Calculated properties

formula; case; method; remark; result
interstitial hydrogen in amorphous indium gallium zinc oxide (In:Ga:Zn = 4:1:1); structure 7, 174 atoms per cell; HSE06 (relaxed in HSE06) + transition-state theory with r2SCAN prefactors; "a learned potential made the glass; the activation energy is too high, to judge by measurements; corrected for the glass's own relaxation"; "Ea of defect diffusion in charge state +1, 100–400 °C 0.91 eV; log10 of the diffusion pre-exponential factor D0 in cm²/s, charge state +1, 100 to 400 °C -1.9"
interstitial hydrogen in amorphous indium gallium zinc oxide (In:Ga:Zn = 2:2:1); structure 8, 168 atoms per cell; HISS + transition-state theory with r2SCAN prefactors; "a learned potential made the glass; the activation energy is too high, to judge by measurements"; "Ea of defect diffusion in charge state +1, 100–400 °C 1.03 eV; log10 of the diffusion pre-exponential factor D0 in cm²/s, charge state +1, 100 to 400 °C -1.7"
interstitial H in amorphous In-Hf-O with an In/Hf atomic ratio of 5/1; mean over samples; HSE06 (relaxed in HSE06) + transition-state theory with r2SCAN prefactors; "a learned potential made the glass; the activation energy is too high, to judge by measurements on In-Ga-Zn oxides"; Ea of defect diffusion in charge state +1, 100–400 °C 1.25 eV